ordered Mg0.75Zn0.25O(100) surface (Imm2, no. 44), thickness t = 7.0 Å
functional: hybrid DFT (HSE06)
surface formation energy: 1.20 J/m2

LaYAgCu (P4mm), (110) surface, 7.5 Å film
functional: DFT-PBEsol
surface formation energy: 1.02 J/m2

AuScBa(100) surface (P4/nmm, no. 129), thickness t = 12.0 Å
functional: r2SCAN+D3(BJ)-ATM
surface formation energy: 0.86 J/m2

RhSrBaGe(11-20) surface (R3m, no. 160), thickness t = 8.6 Å
functional: hybrid DFT (HSE06)
remark: doubtful: it includes the strain energy of another functional's geometry
surface formation energy: 0.53 J/m2

CoIr2Ru2(11-20) surface (R3m, no. 160), thickness t = 6.7 Å
functional: DFT-PBEsol
surface formation energy: 3.22 J/m2

BaAgGaGe2 (I-4m2), (100) surface, 6.9 Å film
functional: optB86b-vdW
remark: doubtful: it includes the strain energy of another functional's geometry
surface formation energy: 0.80 J/m2

BiZnSrH(11-20) surface (P3m1, no. 156), thickness t = 13.5 Å
functional: BEEF-vdW
remark: doubtful: it includes the strain energy of another functional's geometry
surface formation energy: 0.45 J/m2

Ag5Te2Se(010) surface (C2/c, no. 15), thickness t = 13.4 Å
functional: r2SCAN+D3(BJ)-ATM
surface formation energy: 0.35 J/m2

InTiF5 (Imm2), (010) surface, 13.4 Å film
functional: hybrid DFT (HSE06)
remark: doubtful: it includes the strain energy of another functional's geometry
surface formation energy: 0.08 J/m2

MoNb2Hf(110) surface (P4/mmm, no. 123), thickness t = 6.8 Å
functional: TM
remark: doubtful: it includes the strain energy of another functional's geometry
surface formation energy: 2.50 J/m2

Al2GaPdRh2Hf3(010) surface (Amm2, no. 38), thickness t = 18.6 Å
functional: r2SCAN+D3(BJ)-ATM+SOC
remark: doubtful: it includes the strain energy of another functional's geometry
surface formation energy: 2.58 J/m2

CoCu2Al (C2/m), (010) surface, 5.4 Å film
functional: DFT (r2SCAN)
surface formation energy: 1.97 J/m2